Formula & Space group & Case & Method & Result \\
\hline
calcium zirconium hafnium oxide CaZrHf$_{2}$O$_{7}$ & C2 & -1% biaxial strain in the (001) plane & PET-MAD-S 1.6 (machine-learned potential) & lowest zone-center optical phonon frequency (negative if imaginary) 23.49 cm^-1 \\
ordered In0.25Ga0.25Al0.5P & P-42m & +2.4% uniaxial strain along [001], other dimensions held & DFT (r2SCAN) & strain energy per atom 4.715 meV/atom; σ$_{uniaxial}$ (tensile > 0) 2.937 GPa \\